Computed values

1. Sr3Pd2Ge4 in C2/m: r²SCAN Pd 4d PDOS per atom integrated over occupied states 9.4, centroid of the occupied Pd 4d PDOS (E_F = 0) -3.26 eV, Ge 4s PDOS per atom integrated over occupied states 1.5, centroid of the occupied Ge 4s PDOS (E_F = 0) -8.53 eV, Ge 4p PDOS per atom integrated over occupied states 3.3, centroid of the occupied Ge 4p PDOS (E_F = 0) -2.49 eV
2. ScRuSn in P4/nmm: r²SCAN Sc 3d PDOS per atom integrated over occupied states 1.7, centroid of the occupied Sc 3d PDOS (E_F = 0) -2.01 eV, Ru 4d PDOS per atom integrated over occupied states 7.5, centroid of the occupied Ru 4d PDOS (E_F = 0) -2.22 eV, Sn 5s PDOS per atom integrated over occupied states 1.4, centroid of the occupied Sn 5s PDOS (E_F = 0) -7.79 eV
3. Rb₂Li₃I₅ in C2/m: r²SCAN+rVV10 Rb 4p PDOS per atom integrated over occupied states 6.0, centre of gravity of the occupied Rb 4p states with respect to the top of the valence band -9.78 eV, I 5p PDOS per atom integrated over occupied states 5.7, centre of gravity of the occupied I 5p states with respect to the top of the valence band -1.07 eV
4. PbPuBr₆ in C2/m: r²SCAN+rVV10 Pb 6s PDOS per atom integrated over occupied states 2.0, centre of gravity of the occupied Pb 6s states with respect to the top of the valence band -6.58 eV, Pb 6p PDOS per atom integrated over occupied states 1.3, Pu 6d PDOS per atom integrated over occupied states 2.3, Pu 5f PDOS per atom integrated over occupied states 5.0, centre of gravity of the occupied Pu 5f states with respect to the top of the valence band -1.52 eV
5. Cs2OsBr2F4 in Fmmm: r²SCAN+rVV10 Cs 5p PDOS per atom integrated over occupied states 6.0, centre of gravity of the occupied Cs 5p states with respect to the top of the valence band -8.06 eV, Os 5d PDOS per atom integrated over occupied states 5.7, centre of gravity of the occupied Os 5d states with respect to the top of the valence band -3.71 eV, Br 4p PDOS per atom integrated over occupied states 5.4, centre of gravity of the occupied Br 4p states with respect to the top of the valence band -2.96 eV
6. PbCo(SeO₃)₂ in Pna2₁: r²SCAN+U Se 4p PDOS per atom integrated over occupied states 2.1, centre of gravity of the occupied Se 4p states with respect to the top of the valence band -5.32 eV, O 2p PDOS per atom integrated over occupied states 4.9, centre of gravity of the occupied O 2p states with respect to the top of the valence band -3.29 eV
7. Ti₅Co in Cmcm: r²SCAN Ti 3d PDOS per atom integrated over occupied states 3.0, centroid of the occupied Ti 3d PDOS (E_F = 0) -1.26 eV, Co 3d PDOS per atom integrated over occupied states 7.9, centroid of the occupied Co 3d PDOS (E_F = 0) -2.07 eV
8. MgTaPt6 in P4/mmm: r²SCAN Ta 5d PDOS per atom integrated over occupied states 3.8, centroid of the occupied Ta 5d PDOS (E_F = 0) -4.10 eV, Pt 5d PDOS per atom integrated over occupied states 9.0, centroid of the occupied Pt 5d PDOS (E_F = 0) -3.66 eV
9. Ba₂CrF₆ in Cmce: r²SCAN+U Ba 5p PDOS per atom integrated over occupied states 5.9, centre of gravity of the occupied Ba 5p states with respect to the top of the valence band -12.93 eV, Cr 3d PDOS per atom integrated over occupied states 4.3, centre of gravity of the occupied Cr 3d states with respect to the top of the valence band -1.83 eV, F 2p PDOS per atom integrated over occupied states 5.7, centre of gravity of the occupied F 2p states with respect to the top of the valence band -5.68 eV
10. ZrRhAu in I4mm: r²SCAN Zr 4d PDOS per atom integrated over occupied states 3.0, centroid of the occupied Zr 4d PDOS (E_F = 0) -2.59 eV, Rh 4d PDOS per atom integrated over occupied states 8.4, centroid of the occupied Rh 4d PDOS (E_F = 0) -2.13 eV, Au 5d PDOS per atom integrated over occupied states 9.6, centroid of the occupied Au 5d PDOS (E_F = 0) -4.87 eV
11. Sn₃Ge in P4̄m2: r²SCAN Sn 5s PDOS per atom integrated over occupied states 1.3, centroid of the occupied Sn 5s PDOS (E_F = 0) -7.84 eV, Sn 5p PDOS per atom integrated over occupied states 2.6, centroid of the occupied Sn 5p PDOS (E_F = 0) -3.11 eV, Ge 4s PDOS per atom integrated over occupied states 1.4, centroid of the occupied Ge 4s PDOS (E_F = 0) -9.01 eV
12. Ag₃SnF₇ in Cm: r²SCAN Ag 4d PDOS per atom integrated over occupied states 9.9, centre of gravity of the occupied Ag 4d states with respect to the top of the valence band -0.76 eV, Sn 5s PDOS per atom integrated over occupied states 0.6, centre of gravity of the occupied Sn 5s states with respect to the top of the valence band -7.75 eV, Sn 5p PDOS per atom integrated over occupied states 0.7, centre of gravity of the occupied Sn 5p states with respect to the top of the valence band -5.47 eV
13. C13H11NOS in P21: r²SCAN+rVV10 C 2p PDOS per atom integrated over occupied states 2.8, centre of gravity of the occupied C 2p states with respect to the top of the valence band -4.75 eV, H 1s PDOS per atom integrated over occupied states 0.7, centre of gravity of the occupied H 1s states with respect to the top of the valence band -5.88 eV, O 2p PDOS per atom integrated over occupied states 4.7, centre of gravity of the occupied O 2p states with respect to the top of the valence band -3.62 eV
14. K₄AuHI₂ in P2/m: r²SCAN+rVV10 K 3p PDOS per atom integrated over occupied states 6.0, centre of gravity of the occupied K 3p states with respect to the top of the valence band -13.10 eV, Au 5d PDOS per atom integrated over occupied states 9.9, centre of gravity of the occupied Au 5d states with respect to the top of the valence band -1.77 eV, H 1s PDOS per atom integrated over occupied states 1.6, centre of gravity of the occupied H 1s states with respect to the top of the valence band -0.11 eV
15. SrBiMnSbO₆ in Pc: r²SCAN+U Bi 6s PDOS per atom integrated over occupied states 1.8, centre of gravity of the occupied Bi 6s states with respect to the top of the valence band -9.04 eV, Bi 6p PDOS per atom integrated over occupied states 1.3, centre of gravity of the occupied Bi 6p states with respect to the top of the valence band -4.31 eV, Mn 3d PDOS per atom integrated over occupied states 5.2, centre of gravity of the occupied Mn 3d states with respect to the top of the valence band -2.27 eV
16. Na₂ZnGeSe₄ in I4̄: r²SCAN+rVV10 Zn 3d PDOS per atom integrated over occupied states 10, centre of gravity of the occupied Zn 3d states with respect to the top of the valence band -6.22 eV, Ge 4s PDOS per atom integrated over occupied states 1.3, centre of gravity of the occupied Ge 4s states with respect to the top of the valence band -9.48 eV, Ge 4p PDOS per atom integrated over occupied states 2.2, Se 4p PDOS per atom integrated over occupied states 4.9
17. LiLa3B2O8 in P-3m1: r²SCAN La 5d PDOS per atom integrated over occupied states 1.1, centre of gravity of the occupied La 5d states with respect to the top of the valence band -2.39 eV, La 4f PDOS per atom integrated over occupied states 0.2, centre of gravity of the occupied La 4f states with respect to the top of the valence band -1.42 eV, B 2p PDOS per atom integrated over occupied states 0.9, centre of gravity of the occupied B 2p states with respect to the top of the valence band -4.23 eV
18. La2Pt4Al3 in Cmce: r²SCAN Al 3p PDOS per atom integrated over occupied states 2.1, centroid of the occupied Al 3p PDOS (E_F = 0) -3.63 eV
19. AuF₂ in I4/mcm: r²SCAN Au 5d PDOS per atom integrated over occupied states 9.3, centre of gravity of the occupied Au 5d states with respect to the top of the valence band -2.29 eV, F 2p PDOS per atom integrated over occupied states 5.6, centre of gravity of the occupied F 2p states with respect to the top of the valence band -4.78 eV
20. Cu₃PO₄ in P4̄3m: r²SCAN Cu 3d PDOS per atom integrated over occupied states 9.8, centroid of the occupied Cu 3d PDOS (E_F = 0) -1.27 eV, P 3p PDOS per atom integrated over occupied states 1.1, centroid of the occupied P 3p PDOS (E_F = 0) -8.81 eV, O 2p PDOS per atom integrated over occupied states 5.1, centroid of the occupied O 2p PDOS (E_F = 0) -6.77 eV
21. NaMn(AsO₄)(CO₃) in P2₁: r²SCAN+U Mn 3d PDOS per atom integrated over occupied states 4.8, centre of gravity of the occupied Mn 3d states with respect to the top of the valence band -3.68 eV, C 2p PDOS per atom integrated over occupied states 1.4, centre of gravity of the occupied C 2p states with respect to the top of the valence band -5.19 eV, As 4s PDOS per atom integrated over occupied states 0.5, centre of gravity of the occupied As 4s states with respect to the top of the valence band -8.77 eV
22. Ba₅(PO₄)₃Br in P6₃/m: r²SCAN Ba 5p PDOS per atom integrated over occupied states 5.9, centre of gravity of the occupied Ba 5p states with respect to the top of the valence band -10.28 eV, P 3p PDOS per atom integrated over occupied states 1.1, centre of gravity of the occupied P 3p states with respect to the top of the valence band -4.40 eV, O 2p PDOS per atom integrated over occupied states 5.2, centre of gravity of the occupied O 2p states with respect to the top of the valence band -2.14 eV
23. KNaTeO₃·3H₂O in P31c: r²SCAN Te 5p PDOS per atom integrated over occupied states 2.0, centre of gravity of the occupied Te 5p states with respect to the top of the valence band -3.52 eV, O 2p PDOS per atom integrated over occupied states 5.1, centre of gravity of the occupied O 2p states with respect to the top of the valence band -2.77 eV
24. CdGa₄Bi₄S in R3m: r²SCAN+rVV10 Cd 4d PDOS per atom integrated over occupied states 10, centroid of the occupied Cd 4d PDOS (E_F = 0) -9.38 eV, Ga 4s PDOS per atom integrated over occupied states 1.2, centroid of the occupied Ga 4s PDOS (E_F = 0) -6.81 eV, Ga 4p PDOS per atom integrated over occupied states 1.9, Bi 6s PDOS per atom integrated over occupied states 1.6
25. LiBa₂Al(CN₂)₄ in P2₁2₁2₁: r²SCAN N 2p PDOS per atom integrated over occupied states 4.1, centre of gravity of the occupied N 2p states with respect to the top of the valence band -2.86 eV
26. UVN₂ in Pnma: r²SCAN U 6d PDOS per atom integrated over occupied states 2.0, centroid of the occupied U 6d PDOS (E_F = 0) -4.30 eV, U 5f PDOS per atom integrated over occupied states 2.8, centroid of the occupied U 5f PDOS (E_F = 0) -1.53 eV, V 3d PDOS per atom integrated over occupied states 3.5, centroid of the occupied V 3d PDOS (E_F = 0) -2.62 eV
27. Mg₂Pd₂Ga₃ in C2/m: r²SCAN Pd 4d PDOS per atom integrated over occupied states 9.4, centroid of the occupied Pd 4d PDOS (E_F = 0) -3.91 eV, Ga 4s PDOS per atom integrated over occupied states 1.2, centroid of the occupied Ga 4s PDOS (E_F = 0) -6.70 eV, Ga 4p PDOS per atom integrated over occupied states 2.5, centroid of the occupied Ga 4p PDOS (E_F = 0) -3.50 eV
28. In2Bi in Immm: r²SCAN+rVV10 In 5s PDOS per atom integrated over occupied states 1.3, centroid of the occupied In 5s PDOS (E_F = 0) -4.96 eV, In 5p PDOS per atom integrated over occupied states 1.8, Bi 6s PDOS per atom integrated over occupied states 1.7, centroid of the occupied Bi 6s PDOS (E_F = 0) -10.77 eV, Bi 6p PDOS per atom integrated over occupied states 3.1
29. Pd3PtAl4 in R3: r²SCAN Pd 4d PDOS per atom integrated over occupied states 9.3, centroid of the occupied Pd 4d PDOS (E_F = 0) -3.80 eV, Pt 5d PDOS per atom integrated over occupied states 9.0, centroid of the occupied Pt 5d PDOS (E_F = 0) -4.05 eV, Al 3p PDOS per atom integrated over occupied states 2.2, centroid of the occupied Al 3p PDOS (E_F = 0) -4.08 eV
30. EuOF in R3̄m: r²SCAN Eu 5d PDOS per atom integrated over occupied states 1.1, centre of gravity of the occupied Eu 5d states with respect to the top of the valence band -3.18 eV, Eu 4f PDOS per atom integrated over occupied states 6.2, centre of gravity of the occupied Eu 4f states with respect to the top of the valence band -1.04 eV, O 2p PDOS per atom integrated over occupied states 4.8, centre of gravity of the occupied O 2p states with respect to the top of the valence band -1.86 eV
31. LaPtAu11 in C2/m: r²SCAN La 5d PDOS per atom integrated over occupied states 1.9, centroid of the occupied La 5d PDOS (E_F = 0) -3.69 eV, La 4f PDOS per atom integrated over occupied states 0.2, centroid of the occupied La 4f PDOS (E_F = 0) -2.63 eV, Pt 5d PDOS per atom integrated over occupied states 9.2, centroid of the occupied Pt 5d PDOS (E_F = 0) -2.95 eV
32. LaYB₁₂ in Fm3̄m: r²SCAN La 5d PDOS per atom integrated over occupied states 1.6, centroid of the occupied La 5d PDOS (E_F = 0) -5.10 eV, La 4f PDOS per atom integrated over occupied states 0.3, centroid of the occupied La 4f PDOS (E_F = 0) -2.69 eV, Y 4d PDOS per atom integrated over occupied states 1.6, centroid of the occupied Y 4d PDOS (E_F = 0) -4.34 eV